DFT results

Formula & Space group & Functional & Wavelength (dip in reflectance) [nm] & Reflectance (dip in reflectance) [%] \\
\hline
ErCoGa$_{5}$ & P4/mmm, no. 123 & r2SCAN & 620 & 51 \\